Crystal & Case & Method & Remark & Result \\
\hline
amorphous oxide of In and Zn in the atomic ratio 1:1 & Zn atom (bonded to 4 O; 3.62 Å from the defect) at interstitial H (charge -1; as H on metal; nearest metals In at 1.8 Å, In at 1.9 Å, Zn at 2.9 Å, Zn at 3.0 Å and Zn at 3.2 Å) & r²SCAN & such values missed their lab check; a learned potential made the glass; usually not the lowest form at this charge & ⁶⁷Zn quadrupolar coupling constant C_Q 19.4 MHz; quadrupole asymmetry parameter η 0.20 \\
amorphous oxide of Ga and Zn in the atomic ratio 1:5 & Zn atom (bonded to 4 O; 4.00 Å from the defect) at an O vacancy holding two H (charge 0; as two H on metals; the missing O was bonded to 1 Ga and 3 Zn; nearest metals Zn at 1.6 Å, Ga at 2.0 Å, Zn at 2.2 Å, Zn at 2.3 Å and Ga at 3.3 Å) & HSE06 on r2SCAN geometries & such values missed their lab check; a learned potential made the glass & ⁶⁷Zn quadrupolar coupling constant C_Q -22.9 MHz \\
amorphous oxide of Ga and Zn in the atomic ratio 2:1 & Zn atom (bonded to 6 O at 1.97 to 2.37 Å), undefected host, quenched structure no. 3 & HSE06 on r2SCAN geometries & such values missed their lab check; a learned potential made the glass & ⁶⁷Zn quadrupolar coupling constant C_Q 12.3 MHz \\
amorphous 2:1:3 indium-gallium-zinc oxide & Zn atom (bonded to 4 O; 3.21 Å from the defect) at an O vacancy (charge 0; the missing O was bonded to 3 In and 1 Zn; nearest metals In at 2.2 Å, In at 2.3 Å, Zn at 2.4 Å, Zn at 3.2 Å and Zn at 3.2 Å) & HSE06 on r2SCAN geometries & such values missed their lab check; a learned potential made the glass; it may ionize in a larger cell; includes a lasting rearrangement of the glass; the sign means little, as η is near 1 & ⁶⁷Zn quadrupolar coupling constant C_Q -13.2 MHz \\